Formula & Symmetry & Theory & Result \\
\hline
Cu2Ag5 & I4/mmm, tetragonal & r²SCAN & permittivity at 633 nm (ε1) -15; permittivity at 633 nm (ε2) 2.9 \\
LiCdPuO5 & C2/c, monoclinic & r²SCAN & distance to the next valence band of its spin 0.03 eV \\
CsTl2HgCl5 & I4/mcm, tetragonal & r²SCAN+rVV10 & energy above hull 9 meV/atom; cohesive energy 2.79 eV/atom; density 5.68 g/cm³; formation energy with spin-orbit coupling -1.325 eV/atom \\
ScAm(BO3)2 & R-3 & r²SCAN & volume 11.5 Å³/atom \\